DFT results

Within r2SCAN+DMFT at 600 K with J = 1 eV and a fixed double counting, paramagnetic, Fe1 Mn4 Si3 (P-31m) (j: 1.0, double counting: fixed, kelvin: 600) is found to have a gap in the paramagnetic DMFT spectral function of 0.0 eV, a largest persistent on-site moment along one axis in the paramagnetic DMFT solution of 2.90 μB and a maximum instantaneous local moment along a single axis (DMFT) of 3.22 μB.
Ga2 Hg1 Se2 (R-3m) was studied in r²SCAN, where its m*_DOS,e equals 0.15 m_0, its m*_DOS,h equals 1.04 m_0, its r2SCAN-calculated average m_h* equals 0.38 m_0, its smallest splitting between the lowest and next conduction bands near the conduction band minimum equals 1.34 eV, its minimum directional electron effective mass equals 0.15 m_0 and its largest principal value of the conduction-band effective mass tensor equals 0.16 m_0.